Calculated properties

With DFT (PBEsol), we obtain for substitutional Nb (W site) at the 1/2⟨111⟩ dislocation of screw character in W (space group No. 229) (Burgers vector b = 1/2⟨111⟩, ξ = ⟨111⟩, linear defect density of 1 per 8.2 Å) a d$_{NN}$(Nb) in the bulk of 2.74 Å and a Löwdin charge of Nb in the bulk of 0.08 e. Calculations on Nb_Ir at the 1/2⟨110⟩ edge dislocation in Ir (space group No. 225) (Burgers vector b = 1/2⟨110⟩, ξ = ⟨112⟩, glide on (111), linear defect density of 1 per 9.4 Å) with DFT (PBEsol) yield a nearest-neighbor distance of Nb at the dislocation core of 2.58 Å, a Löwdin Q(Nb), core site of 0.16 e, a distance of the lowest-energy site from the dislocation core centre of 1.3 Å and an excess Voronoi volume of its most stable site in the clean dislocation core of 5.8 %. Calculations on Nb_Mo at the 1/2⟨111⟩ edge dislocation in Mo (space group No. 229) (Burgers vector b = 1/2⟨111⟩, ξ = ⟨112⟩, glide on (110), linear defect density of 1 per 7.7 Å) with DFT (PBEsol) yield a nearest-neighbor distance of Nb at the dislocation core of 2.69 Å, a Löwdin Q(Nb), core site of 0.10 e, a distance of the lowest-energy site from the dislocation core centre of 1.7 Å and an excess Voronoi volume of its most stable site in the clean dislocation core of 15.5 %. Calculations on Nb_Ru at the prismatic ⟨a⟩ edge dislocation in Ru (space group No. 194) (Burgers vector b = 1/3⟨11-20⟩, dislocation line ∥ [0001], glide plane (1-100), defect spacing along the line 8.5 Å) with DFT (PBEsol) yield a nearest-neighbor distance of Nb at the dislocation core of 2.66 Å, a Löwdin Q(Nb), core site of 0.22 e, a distance of the lowest-energy site from the dislocation core centre of 1.7 Å and an excess Voronoi volume of its most stable site in the clean dislocation core of 21.2 %.